First-principles data

indium arsenide (In₃As₂) [R3̄m] by r2SCAN → density ρ 6.753 g/cm3, ⟨dNN⟩ 2.804 angstrom, cell parameter a 4.054 angstrom, lattice parameter c 25.62 angstrom, average distance from the In site to its first coordination shell 2.827 angstrom
Li2Ba2BiAs [P-6m2] by r2SCAN → density ρ 5.218 g/cm3, ⟨dNN⟩ 3.026 angstrom, cell parameter a 4.814 angstrom, lattice parameter c 9.077 angstrom, Bi-site bond length averaged over the 3 nearest neighbours 2.779 angstrom